1. asymmetric-dimer Si0.5Ge0.5(100)-p(2×2) dosed from the pristine state to 8.2 adsorbed Br per nm², 1.23 nm² cell: HSE06//r²SCAN+rVV10 (remark: a rebuilt layer, which a real surface needn't reach; one random arrangement of the alloy; r2SCAN+rVV10 missed its lab check on level shifts) vacuum-level shift ΔE_vac from the unmodified surface, with the slab-interior potential as reference 0.36 eV